Simulation summary

Within GGA-PBE, CoCuSi2 (Pmn21) (-0.75% biaxial strain in the (100) plane) (remark: doubtful) is found to have an out-of-plane strain ε⊥ for the (100) orientation of 0.883 %. monoclinic tungsten trioxide (P2₁/c) (+1.2% equibiaxial strain in (100)) was studied in GGA-PBEsol, where its out-of-plane strain ε⊥ for the (100) orientation equals -0.781 %. Within GGA-PBEsol, NiCuAl (I4mm) (+2% equibiaxial strain in (100)) (remark: doubtful) is found to have an out-of-plane strain ε⊥ for the (100) orientation of -3.300 %. Within r²SCAN, ordered In₀.₇₅Ga₀.₂₅ (Cmmm) (-3% equibiaxial strain in (100)) is found to have an out-of-plane strain ε⊥ for the (100) orientation of 4.759 %. YCu₄Al₈ (I4/mmm) (-1% equibiaxial strain in (100)) was studied in GGA-PBE (remark: doubtful), where its out-of-plane strain ε⊥ for the (100) orientation equals 0.635 %. RbGa₃ (I4̄m2) (-1.2% equibiaxial strain in (100)) was studied in GGA-PBE, where its out-of-plane strain ε⊥ for the (100) orientation equals 0.992 %. Within GGA-PBE, L10 NiCu (+1.5% equibiaxial strain in (100)) (remark: doubtful) is found to have an out-of-plane strain ε⊥ for the (100) orientation of -1.170 %. chalcopyrite zinc silicon arsenide (I4̄2d) (-2% equibiaxial strain in (100)) was studied in GGA-PBEsol (remark: doubtful), where its out-of-plane strain ε⊥ for the (100) orientation equals 1.942 %. Within GGA-PBE, RuCo₂Cu (Cm) (-3% equibiaxial strain in (100)) (remark: doubtful) is found to have an out-of-plane strain ε⊥ for the (100) orientation of 1.900 %. Ti₄NiP (P4/mcc) (+1.5% equibiaxial strain in (100)) was studied in GGA-PBEsol (remark: doubtful), where its out-of-plane strain ε⊥ for the (100) orientation equals -1.577 %. Tl-2201 (Tl₂Ba₂CuO₆) (I4/mmm) (+1.5% equibiaxial strain in (100)) was studied in GGA-PBE (remark: doubtful), where its out-of-plane strain ε⊥ for the (100) orientation equals -1.026 %. silver copper sulfide (AgCuS) (Cmcm) (+2.25% equibiaxial strain in (100)) was studied in GGA-PBEsol (remark: doubtful), where its out-of-plane strain ε⊥ for the (100) orientation equals -2.072 %. ordered TiGa₀.₅Al₀.₅ (Cmmm) (-1.5% equibiaxial strain in (100)) was studied in GGA-PBEsol, where its out-of-plane strain ε⊥ for the (100) orientation equals 1.208 %. Within GGA-PBEsol, CHfSiO₆ (P1) (+3% equibiaxial strain in (100)) is found to have an out-of-plane strain ε⊥ for the (100) orientation of -2.044 %. Within GGA-PBE, GeSi₂O₆ (C2) (+0.5% equibiaxial strain in (100)) is found to have an out-of-plane strain ε⊥ for the (100) orientation of -0.262 %. BST50 (BaSrTi₂O₆) (Pmm2) (-1% equibiaxial strain in (100)) was studied in GGA-PBEsol (remark: doubtful: the cell's symmetry or starting geometry may have kept it from a lower structure), where its out-of-plane strain ε⊥ for the (100) orientation equals 0.672 %. Within GGA-PBEsol, TiNiAl₂ (Pmc2₁) (+2% equibiaxial strain in (100)) is found to have an out-of-plane strain ε⊥ for the (100) orientation of -1.456 %. Within GGA-PBEsol, Ta₃VO₁₀ (Pm) (-0.75% equibiaxial strain in (100)) is found to have an out-of-plane strain ε⊥ for the (100) orientation of 0.530 %. Within r2SCAN+D3(BJ), alpha-BeCl2 (Ibam) (+1% biaxial strain in the (100) plane) is found to have an out-of-plane strain ε⊥ for the (100) orientation of -0.687 %.